{"compound": "Ba3SrF8", "space_group": "I4/mmm, no. 139", "method": "r²SCAN", "vibrational Helmholtz free energy at 50 K [meV/atom]": 35, "vibrational Helmholtz free energy at 100 K [meV/atom]": 32, "vibrational Helmholtz free energy at 200 K [meV/atom]": 15, "vibrational Helmholtz free energy at 298 K [meV/atom]": -12, "vibrational Helmholtz free energy at 600 K [meV/atom]": -137, "vibrational Helmholtz free energy at 1000 K [meV/atom]": -362}